First-principles data

Pnma Ni2Si(100) on P21 HfZrO4(001) [ferroelectric hafnia (100)] | r²SCAN+rVV10 (remark: this method failed a lab check: work of separation) | ideal work of separation 1.81 J/m2
orthorhombic As2O5(101) on rhombohedral ZnTiO3(0001) | r²SCAN+rVV10 | ideal work of separation 1.12 J/m2 | closest atomic contact across the interface 1.81 Å | interface dipole potential 1.60 eV